First-principles data

We ran DFT-PBE on a substitutional O impurity at the N site in In2NP (space group P3m1) (site fraction 1/9) (remark: doubtful) and found that its energy of substitution is -2.59 eV.
We ran r²SCAN+D3(BJ) on P substituting for Se in SnSSe (space group P63mc) (under +0.75% of biaxial strain in the (0001) plane (on the ordered crystal's own axes), 1 in 8) (remark: doubtful: it includes the strain energy of another functional's geometry) and found that its energy of substitution is 2.23 eV.
We ran DFT-r2SCAN on a substitutional Al impurity at the Mg site (site 1 of 3) in Mg7CaSi4 (space group P-43m) (site fraction 1/14) (remark: doubtful: it includes the strain energy of another functional's geometry) and found that its energy of substitution is 0.81 eV.
We ran DFT-PBE on a substitutional Ga impurity at the Sn site (site 3 of 4) in SnSi2 (space group Cm) (site fraction 1/12) (remark: doubtful: it includes the strain energy of another functional's geometry) and found that its energy of substitution is -0.23 eV.
When a substitutional S impurity at the N site in rock-salt hafnium nitride (site fraction 1/16) is calculated with DFT-r2SCAN (remark: doubtful: it includes the strain energy of another functional's geometry), the energy of substitution is 3.18 eV.
We ran DFT-PBE on O substituting for N in Zr2AlN (space group P63/mmc) (1 in 8) and found that its energy of substitution is -1.18 eV.
When a substitutional Sb impurity at the Nb site in NbTa2N3 (space group P-62m) (site fraction 1/6) is calculated with DFT-PBE (remark: doubtful: it includes the strain energy of another functional's geometry), the energy of substitution is 6.97 eV.
When a substitutional Sr impurity at the Ba site in ordered BaZr0.5Ti0.5O3 (space group Fm-3m) (site fraction 1/8) is calculated with DFT-PBEsol, the energy of substitution is 0.13 eV.
When a substitutional Sn impurity at the Sb site in CuK5Sb2 (space group R-3m) (biaxially strained by +1.2% in the ordered crystal's own (0001) plane, 1 out of 8) is calculated with DFT-PBEsol, the energy of substitution is 1.40 eV.
When a substitutional Br impurity at the Se site in palladium diselenide (PdSe2) (space group Pa-3) (site fraction 1/16) is calculated with PET-MAD-S 1.6 (machine-learned potential) (remark: doubtful: it includes the strain energy of another functional's geometry), the energy of substitution is 0.32 eV.
We ran DFT-PBE on a substitutional P impurity at the C site in Ti2CN (space group R-3m) (site fraction 1/7) (remark: doubtful: it includes the strain energy of another functional's geometry) and found that its energy of substitution is 1.70 eV.
When Te substituting for As in In2Al2P3As (space group Pm) (1 in 4) is calculated with AM05 (remark: doubtful: it includes the strain energy of another functional's geometry), the energy of substitution is 0.98 eV.